ZrGe₂/BeTe(110) / r2SCAN with HSE06 band edges (remark: this method failed a lab check: a barrier's change between two contacts on one III–V crystal; this method failed a lab check: a barrier's change between two nitrides or other such compounds on Si or Ge) / electron barrier 1.69 eV / hole barrier 0.72 eV
K₂PtCl₆(110)/TiCoSb(110) heterojunction / r2SCAN+rVV10 with HSE06 band edges / valence offset (film less substrate) -2.16 eV / conduction offset (film less substrate) -0.64 eV
amorphous In₀.₆Al₀.₄O₁.₅/GaN / dielectric-dependent PBE0 (remark: a learned potential made the glass) / calculated insulator gap 3.900 eV
film of TaSb₂(001) on cubic CdS(110) / r2SCAN+rVV10 with HSE06 band edges (remark: this method failed a lab check: a barrier's change between two metals on one substrate) / electron barrier -0.05 eV / hole barrier 2.16 eV
Cmc21 Y3GaO6(110) on P-3m1 Mg3Sb2(10-11) / r2SCAN+rVV10 with HSE06 band edges / valence offset (film less substrate) -4.27 eV / conduction offset (film less substrate) 0.65 eV
Tc(0001) on a CaGa₄O₇(100) substrate / r2SCAN+rVV10 / shortest distance across 2.11 Å / interface dipole -0.46 eV
HfS2 on WS2 / r2SCAN+rVV10 / binding energy 15.76 meV/Å² / spacing 3.402 Å / interface dipole 0.027 eV
Ir₃Bi on amorphous HfO₂ / r²SCAN (remark: a learned potential made the glass) / work function of the parted electrode 3.859 eV / unrelaxed work of separation 0.231 J/m²
Co(0001) on CaMoO4(112) (scheelite structure) / r2SCAN+rVV10 with HSE06 band edges (remark: the interface didn't stay intact) / electron barrier 0.88 eV
HfSe3 on MoS2 / r2SCAN+rVV10 with HSE06 band edges / electron barrier from the lower sheet into the upper -0.501 eV
InP/InₓGa₁₋ₓAs (x = 0.75) heterojunction on InP(001) / HSE06 + SOC / electron barrier from the first layer into the second -0.428 eV / hole barrier from the first layer into the second -0.508 eV / calculated first layer's gap 1.384 eV / calculated second layer's gap 0.448 eV
Pnma SrZrO3(010) on Fm-3m Cu(100) / r2SCAN+rVV10 (remark: it rests on a soft mode; an idealized interface; this method failed its lab check) / inverse interface capacitance with relaxed ions 0.6 m²/F / added equivalent oxide thickness with relaxed ions 0.2 Å
InSb/Hg0.375Mg0.625S0.0625Te0.9375 on InSb(110) / HSE06 + SOC (remark: this method failed a lab check: barrier for electrons) / electron barrier from the first layer into the second 0.347 eV
tetragonal HfO₂(100) on a La₂SiO₅(100) substrate / r2SCAN+rVV10 / work of separation 1.38 J/m² / shortest distance across 2.11 Å / interface dipole 0.72 eV
amorphous Ba₀.₅P₀.₅O₁.₅N₀.₁₇/GaN / r²SCAN (remark: a learned potential made the glass) / insulator density 3.978 g/cm³ / insulator's optical permittivity 2.706
HfB₂/ZnO(10-10) / r2SCAN with HSE06 band edges (remark: this method failed its lab check) / electron barrier 0.07 eV / hole barrier 2.43 eV
triclinic HfZrO₄(001) [baddeleyite (001)]/LaBO₃(101) heterojunction / r2SCAN+rVV10 with HSE06 band edges / valence offset (film less substrate) 0.38 eV / conduction offset (film less substrate) -0.99 eV
HfGe₂(010) on a Sr₃Sn₂O₇(100) substrate / r2SCAN+rVV10 (remark: this method failed a lab check: work of separation) / work of separation 1.02 J/m²
Hf₂Ga₃/BeTe(001) / r²SCAN / interface energy 1.04 J/m²
amorphous Sc₀.₆La₀.₄O₁.₅/GaN / r2SCAN with hybrid band edges (remark: a learned potential made the glass; this method failed a lab check: barrier for electrons) / electron barrier 1.727 eV
interstitial F atom at the interface between C54-TiSi₂(311) and the Si(111) substrate, 0.43×10¹⁴ atoms/cm² / r²SCAN (remark: another sort of site lies lower; an idealized interface; this method failed its lab check) / shift of the electron barrier (doped less clean) 0.00 eV
Nb₂O₅(100)/Bi₂O₂Te(112) heterojunction / r2SCAN+rVV10 with HSE06 band edges / valence offset (film less substrate) -3.60 eV
film of Ag(111) on γ-LiAlO2-structured LiAlO₂(100) / r2SCAN+rVV10 (remark: this method failed a lab check: a work of adhesion's change between two substrates) / work of separation 0.51 J/m² / work of adhesion (at most twice the metal's surface energy) 0.51 J/m² / contact angle 126 degrees
β-Al₀.₂₅In₀.₂₅Ga₁.₅O₃/β-AlₓIn₁₋ₓGaO₃ (x = 0.5) heterojunction on β-Al₀.₅In₀.₅GaO₃(−201) / a dielectric-dependent hybrid + SOC / electron barrier from the first layer into the second 0.124 eV / calculated first layer's gap 4.794 eV / calculated second layer's gap 4.688 eV